* RuNiTi2Sb2 in I-42d, #122: r²SCAN shifted to the HSE06 gap refractive index at long wavelengths 4.32, electronic permittivity 18.6, refractive index at 589 nm 5.72, birefringence at long wavelengths 0.024, birefringence at 589 nm 0.169, onset of direct absorption at 1 per μm 1.24 eV
* GaRhFeTa in F-43m, #216: DFT-r2SCAN shear modulus 80.3 GPa, Young's modulus 214 GPa, Poisson ratio 0.33, density 12.1 g/cm³, hydrostatic bulk modulus 210 GPa, universal anisotropy index 0.89
* Ba8P5I in I-4, #82: r²SCAN+rVV10 energy of formation -1.41 eV per atom
* Au2MgCa3 in Immm, #71: DFT-r2SCAN energy of formation -0.61 eV per atom
* CsAuO2 in Cmcm: DFT-HSE06 calculated least direct gap 3.65 eV, calculated band gap with spin-orbit coupling 3.36 eV, calculated least direct gap with spin-orbit coupling 3.69 eV
* BaCuS2O8 in P-1, #2: r²SCAN+U electrons per atom (filled shells, Ba 5p) 6.0, band centre from the valence band top (filled shells, Ba 5p) -10.48 eV, electrons per atom (filled shells, Cu 3d) 9.1, band centre from the valence band top (filled shells, Cu 3d) -3.13 eV, electrons per atom (filled shells, S 3p) 1.2, band centre from the valence band top (filled shells, S 3p) -6.20 eV
* Am2FeBaS5 in I4/mcm, #140: DFT-r2SCAN site moments (Fe) -3.44 μB, site moments (Am) 6.02 μB
* Co3YP2 in C2/m, #12: DFT-r2SCAN states at the Fermi level 0.37 per eV per atom